DFT results

Calculations on Ni substituting for Al in gamma-TiAl [P4/mmm] (1 in 16) with r2SCAN yield a unit-cell edge length a of 2.798 Å, a lattice parameter c of 4.051 Å, a mean distance between the dopant and its 12 nearest neighbours of 2.781 Å and a ΔV_atom/V_atom of -1.236 %.

With r2SCAN, we obtain for tetragonal MgIr₂O₆ [P4₂/mnm, #136] a unit-cell edge length a of 4.520 Å and a lattice parameter c of 9.276 Å.

With r²SCAN+D3(BJ), we obtain for I_Te (site 3 of 4) in monoclinic Mo₃VS₄Te₄ [Pm, #6] (1-in-8 replacement) a unit-cell edge length a of 5.828 Å, a cell length b of 3.355 Å, a lattice parameter c of 13.01 Å, a mean distance between the dopant and its 3 nearest neighbours of 2.748 Å and a ΔV_atom/V_atom of -0.694 %.

Calculations on monoclinic Y₄SiSbTe₂ [P2/m, #10] with r2SCAN yield a unit-cell edge length a of 7.494 Å, a cell length b of 4.301 Å and a lattice parameter c of 7.537 Å.

Calculations on monoclinic potassium hydrosulfide (KHS) [Cc, #9] with PBEsol yield a unit-cell edge length a of 6.555 Å, a cell length b of 6.656 Å, a lattice parameter c of 8.448 Å, a ρ of 1.300 g/cm3, an average nearest-neighbor distance of 1.954 Å and a mean shortest distance from S to any other atom of 1.356 Å. In the lab, KHS (hexagonal, R-3m) shows a density of 1.69 g/cm³ (298 K).

With r2SCAN, we obtain for orthorhombic Sr₃MnN₃ [Cmcm, #63] a unit-cell edge length a of 8.697 Å, a cell length b of 10.67 Å and a lattice parameter c of 5.401 Å.

Calculations on Co_Pd (next to 3 Ni and 9 Pd) in rhombohedral Pd₅Ni [R32, #155] (1-in-20 replacement) with r2SCAN yield a unit-cell edge length a of 4.715 Å, a lattice parameter c of 13.42 Å, a mean distance between the dopant and its 12 nearest neighbours of 2.678 Å and a ΔV_atom/V_atom of -0.717 %.

With r2SCAN, we obtain for trigonal Hg₃SeTe₂ [P3m1, #156] a unit-cell edge length a of 4.561 Å and a lattice parameter c of 22.31 Å.

Calculations on Ta_Zn in LN-type zinc metatitanate (1-in-8 replacement) with r2SCAN yield a unit-cell edge length a of 5.125 Å, a lattice parameter c of 13.84 Å, a mean distance between the dopant and its 6 nearest neighbours of 2.007 Å and a ΔV_atom/V_atom of 1.896 %.

With r2SCAN, we obtain for orthorhombic In₂Al₂P₃As [Cmm2, #35] a unit-cell edge length a of 8.088 Å, a cell length b of 8.116 Å and a lattice parameter c of 5.744 Å.

With HSE06, we obtain for monoclinic Ge₂SeTe [Cm, #8] a unit-cell edge length a of 7.518 Å, a cell length b of 4.053 Å, a lattice parameter c of 6.991 Å, a ρ of 5.771 g/cm3, an average nearest-neighbor distance of 2.674 Å and a β (conventional cell) of 108.1 deg.

With r2SCAN, we obtain for Bi substituting for Si in LaCu2GeSi [I4mm] (1 in 5) a unit-cell edge length a of 4.229 Å, a lattice parameter c of 10.17 Å, a mean distance between the dopant and its 5 nearest neighbours of 2.744 Å and a ΔV_atom/V_atom of 3.684 %.

Calculations on orthorhombic Sr₅Cu₃ [Fmmm, #69] with r2SCAN yield a unit-cell edge length a of 11.51 Å, a cell length b of 11.51 Å and a lattice parameter c of 15.95 Å.

With r2SCAN, we obtain for hexagonal LiBa₂CuP₂ [P-6m2, #187] a unit-cell edge length a of 4.339 Å and a lattice parameter c of 8.964 Å.

With r2SCAN, we obtain for Sr3Mg2Zn7 [C2/m] a unit-cell edge length a of 10.05 Å, a cell length b of 5.787 Å, a lattice parameter c of 9.548 Å, a ρ of 4.909 g/cm3, an average nearest-neighbor distance of 2.909 Å and a β (conventional cell) of 110.5 deg.

Calculations on Mo_Fe (next to 3 Co and 9 Ni) in rhombohedral Fe₄Co₃Ni₉ [R-3m, #166] (dopant: Mo, 25%) with PBEsol yield a unit-cell edge length a of 4.967 Å, a lattice parameter c of 24.32 Å, a mean distance between the dopant and its 12 nearest neighbours of 2.494 Å and a ΔV_atom/V_atom of 2.320 %.